Q: What does MACE-MPA-0 (machine-learned potential) give for MnCoNi6 [P4/mmm, No. 123] (under biaxial strain of +4.5% in the (001) plane)?
A: The volume is 11.6 Å³/atom.

Q: What does SevenNet-l3i5 (machine-learned potential) give for CuCdZnO3 [P3m1, No. 156]?
A: The volume is 13.6 Å³/atom.

Task: estimate the PET-OMat-S (machine-learned potential) result for Zr2WHfSi4 [Pm, No. 6].
Answer: formation energy -0.64 eV/atom

Task: estimate the rSCAN result for BaCuF4 [Cmc21, No. 36].
Answer: net magnetic moment 0.17 μB/atom

Task: estimate the PET-OMat-S (machine-learned potential) result for Ti2TaNi6Pt3 [Pmm2, No. 25].
Answer: lowest optical phonon at the zone centre (negative if imaginary) 74.61 cm⁻¹

Task: estimate the LDA result for tetradymite-type Bi2SeTe2.
Answer: volume 30.5 Å³/atom

Q: What does PBE0@PBE give for ordered K0.5Li0.5TaO3 [R3, No. 146]?
A: The calculated band gap is 5.35 eV.

Q: What does PBE give for SnGeSeTe [P4mm] (+1.5% uniaxial strain along [100])?
A: The volume is 29.7 Å³/atom.

Q: What does PBE give for In2PAs [C2]?
A: The bulk modulus is 54 GPa.

Q: What does LDA give for SnWO5 [I4mm, No. 107] (remark: doubtful)?
A: The hole mass (harmonic mean over directions) is 1.540 m_e.

Q: What does SevenNet-l3i5 (machine-learned potential) give for Cu2NCl [P-4m2] (remark: doubtful: it relaxed to a cell whose proportions differ from the given one's by over 8%; without LO-TO splitting)?
A: The highest zone-center phonon frequency is 496 cm-1.

Q: What does Stillinger-Weber (force field) give for ordered CdS0.5Se0.5 [R3m, No. 160] (under biaxial strain of +1.5% in the (0001) plane)?
A: The volume is 26.8 Å³/atom.